formula & symmetry & system & method & remark & result & measured \\
\hline
TaIr & Pnma & - & r2SCAN+SOC & doubtful: it relaxed to a cell whose proportions differ from the given one's by over 8% & near-Fermi-level density of states (DOS, window half-width ≈ 0.2 eV) 0.403 states/eV per atom & - \\
hexagonal Ba1 P1 Pd1 & P-6m2, #187 & - & DFT-HSE06 & - & near-Fermi-level density of states (DOS, window half-width ≈ 0.2 eV) 0.305 states/eV per atom; mean magnitude of the group velocity on the Fermi surface 7.810 10⁵ m/s & - \\
cubic Ni1 Sc1 Y1 Zn1 & F-43m, #216 & - & SCAN & - & near-Fermi-level density of states (DOS, window half-width ≈ 0.2 eV) 0.618 states/eV per atom; mean magnitude of the group velocity on the Fermi surface 4.356 10⁵ m/s & - \\
monoclinic S3 Se1 Te2 V3 & Cm, #8 & - & DFT (LDA) & - & near-Fermi-level density of states (DOS, window half-width ≈ 0.2 eV) 1.044 states/eV per atom; max. atomic spin moment m$_s$ 0.000 μ_B & - \\
rhombohedral Cu3 Sc4 & R-3m, #166 & cell parameters taken from Sc$_4$Ir$_3$ & DFT-HSE06 & - & near-Fermi-level density of states (DOS, window half-width ≈ 0.2 eV) 0.674 states/eV per atom & - \\
trigonal Ba1 La1 Si2 Zn2 & P-3m1, #164 & +1% (0001) biaxial strain & r2SCAN+D3(BJ)-ATM+SOC & - & near-Fermi-level density of states (DOS, window half-width ≈ 0.2 eV) 0.530 states/eV per atom; strain energy per atom 2.234 meV per atom; ⟨σ$_∥$⟩ (tension positive) 1.454 GPa & - \\
trigonal N4 Nb2 Ru1 Ti1 & P-3m1, #164 & - & r2SCAN+SOC & - & near-Fermi-level density of states (DOS, window half-width ≈ 0.2 eV) 0.636 states/eV per atom & - \\
Pd & Fm-3m & - & r2SCAN-L & - & near-Fermi-level density of states (DOS, window half-width ≈ 0.2 eV) 2.308 states/eV per atom; mean magnitude of the group velocity on the Fermi surface 2.740 10⁵ m/s; Drude plasma energy ħω_p averaged over directions 6.961 eV; orientationally averaged ρλ figure of merit 4.551 10⁻¹⁶ Ω m² & plasma energy = 6.5 eV (crystalline, Drude fit) \\
trigonal Co2 Ge2 Ni1 & P3m1, #156 & - & OFR2 & - & near-Fermi-level density of states (DOS, window half-width ≈ 0.2 eV) 0.861 states/eV per atom & - \\
tetragonal Ca1 Cd1 Ge1 & P4/nmm, #129 & cell parameters taken from CaMgGe & AM05 & - & near-Fermi-level density of states (DOS, window half-width ≈ 0.2 eV) 0.213 states/eV per atom & - \\
cubic Cu1 In1 Pt2 & Fm-3m, #225 & - & DFT-PBEsol & - & near-Fermi-level density of states (DOS, window half-width ≈ 0.2 eV) 0.446 states/eV per atom; mean magnitude of the group velocity on the Fermi surface 7.266 10⁵ m/s; Drude plasma energy ħω_p averaged over directions 6.981 eV; orientationally averaged ρλ figure of merit 8.427 10⁻¹⁶ Ω m² & - \\
triclinic Ag1 Al5 & P1, #1 & cell parameters taken from MgAl$_5$ & MS-B86bl & doubtful & near-Fermi-level density of states (DOS, window half-width ≈ 0.2 eV) 0.413 states/eV per atom & - \\
orthorhombic Al1 V7 & Cmmm, #65 & - & WC & - & near-Fermi-level density of states (DOS, window half-width ≈ 0.2 eV) 1.250 states/eV per atom & - \\
In5N4P & R3m & at 20 GPa & DFT-r2SCAN & - & near-Fermi-level density of states (DOS, window half-width ≈ 0.2 eV) 0.058 states/eV per atom & - \\
tetragonal Ga1 Ir1 Zr4 & I422, #97 & - & DFT-HSE06 & - & near-Fermi-level density of states (DOS, window half-width ≈ 0.2 eV) 0.615 states/eV per atom & - \\
C54-TiSi$_2$ & - & uniaxially strained by -1.2% along [100] & DFT-HSE06 & - & near-Fermi-level density of states (DOS, window half-width ≈ 0.2 eV) 0.288 states/eV per atom; strain energy per atom 1.933 meV per atom; applied uniaxial stress (σ > 0 for tension) -3.797 GPa & - \\
tetragonal Au2 Rh1 Sc1 & P4/mmm, #123 & - & AM05 & - & near-Fermi-level density of states (DOS, window half-width ≈ 0.2 eV) 0.169 states/eV per atom; Voigt–Reuss–Hill shear modulus 71.99 GPa; aggregate Young's modulus Y (VRH) 190.3 GPa; second-order elastic constant C$_{11}$ 251.3 GPa; second-order elastic constant C$_{12}$ 137.2 GPa; second-order elastic constant C$_{13}$ 144.8 GPa & - \\
orthorhombic Se1 Sn1 & Fmm2, #42 & at a pressure of 3 GPa & rVV10 & - & near-Fermi-level density of states (DOS, window half-width ≈ 0.2 eV) 0.175 states/eV per atom; mean magnitude of the group velocity on the Fermi surface 4.907 10⁵ m/s & - \\
Cu2GaGe3 & P-4m2 & - & GAM & - & near-Fermi-level density of states (DOS, window half-width ≈ 0.2 eV) 0.275 states/eV per atom & - \\
cubic Te1 Ti3 & Pm-3m, #221 & - & DFT-PBEsol & - & near-Fermi-level density of states (DOS, window half-width ≈ 0.2 eV) 1.317 states/eV per atom; mean magnitude of the group velocity on the Fermi surface 2.604 10⁵ m/s; Drude plasma energy ħω_p averaged over directions 4.314 eV; orientationally averaged ρλ figure of merit 8.648 10⁻¹⁶ Ω m²; energy relative to the Pm-3n phase 65.60 meV per atom & - \\
tetragonal Ir1 Mo2 Ni1 & P4/mmm, #123 & - & DFT-PBEsol & - & near-Fermi-level density of states (DOS, window half-width ≈ 0.2 eV) 0.730 states/eV per atom; mean magnitude of the group velocity on the Fermi surface 4.040 10⁵ m/s; Voigt–Reuss–Hill shear modulus 143.7 GPa; aggregate Young's modulus Y (VRH) 371.6 GPa; second-order elastic constant C$_{11}$ 401.3 GPa; second-order elastic constant C$_{12}$ 262.1 GPa & - \\
tetragonal ordered SrGa$_{1.5}$Al$_{2.5}$ & P-4m2, #115 & - & DFT-r2SCAN & - & near-Fermi-level density of states (DOS, window half-width ≈ 0.2 eV) 0.208 states/eV per atom & - \\
tetragonal Al4 Pd5 Zn1 & P4/mmm, #123 & cell parameters taken from MgPd$_5$Al$_4$ & r2SCAN+rVV10 & - & near-Fermi-level density of states (DOS, window half-width ≈ 0.2 eV) 0.322 states/eV per atom & - \\
tetragonal Si1 Ti1 Zr1 & I4/mmm, #139 & -1.2% (001) biaxial strain & DFT-r2SCAN & - & near-Fermi-level density of states (DOS, window half-width ≈ 0.2 eV) 0.861 states/eV per atom; strain energy per atom 4.482 meV per atom; ⟨σ$_∥$⟩ (tension positive) -3.486 GPa & - \\
tetragonal F2 Fe2 O1 Pb2 S2 & I4/mmm, #139 & at a pressure of 4 GPa & MS0 & - & near-Fermi-level density of states (DOS, window half-width ≈ 0.2 eV) 0.241 states/eV per atom; spin polarization ratio near the Fermi energy 48.12 %; max. atomic spin moment m$_s$ 3.442 μ_B & - \\
tetragonal Ag2 Si2 Y1 & I4/mmm, #139 & - & BEEF-vdW & - & near-Fermi-level density of states (DOS, window half-width ≈ 0.2 eV) 0.219 states/eV per atom; Voigt–Reuss–Hill shear modulus 52.13 GPa; aggregate Young's modulus Y (VRH) 132.2 GPa; second-order elastic constant C$_{11}$ 148.7 GPa; second-order elastic constant C$_{12}$ 65.42 GPa; second-order elastic constant C$_{13}$ 66.58 GPa & - \\
Ca3AgAl3Sn2 & P-62m & - & DFT-r2SCAN & - & near-Fermi-level density of states (DOS, window half-width ≈ 0.2 eV) 0.219 states/eV per atom & - \\
orthorhombic Rh5 Sn1 & Cmmm, #65 & - & DFT (LDA) & - & near-Fermi-level density of states (DOS, window half-width ≈ 0.2 eV) 1.185 states/eV per atom & - \\
tetragonal Al4 Cu1 Rh2 & P4/mmm, #123 & - & DFT-HSE06 & doubtful & near-Fermi-level density of states (DOS, window half-width ≈ 0.2 eV) 0.344 states/eV per atom & - \\
tetragonal ordered MgSi$_{0.5}$Sn$_{0.5}$ & I4/mmm, #139 & - & WC & - & near-Fermi-level density of states (DOS, window half-width ≈ 0.2 eV) 0.366 states/eV per atom; mean magnitude of the group velocity on the Fermi surface 11.15 10⁵ m/s & - \\
tetragonal Cu2 W3 & I4/mmm, #139 & - & mBEEF & - & near-Fermi-level density of states (DOS, window half-width ≈ 0.2 eV) 0.660 states/eV per atom & - \\
orthorhombic Al1 Cu1 Ta1 & Imma, #74 & - & DFT-HSE06 & - & near-Fermi-level density of states (DOS, window half-width ≈ 0.2 eV) 0.393 states/eV per atom & - \\